Computed values

| Crystal | Symmetry | System | Theory | Remark | Fraction of the ballistic conductance carried by layer 25 from the top (Nb) [%] | Fraction of the ballistic conductance carried by layer 26 from the top (As) [%] | Fraction of the ballistic conductance carried by layer 27 from the top (Nb) [%] | Fraction of the ballistic conductance carried by layer 28 from the top (As) [%] |
|---|---|---|---|---|---|---|---|---|
| NbAs | I41md | free-standing 4.12 nm thick (001) film, 28 atomic layers, unlike faces with the top one Nb-terminated, 300 K, current along the more conductive in-plane <100> axis, by projection on atomic spheres | r²SCAN | magnetic here, unlike the bulk, perhaps spuriously; very sensitive to the Fermi level | 6.5 | 1.5 | 8.6 | 7.9 |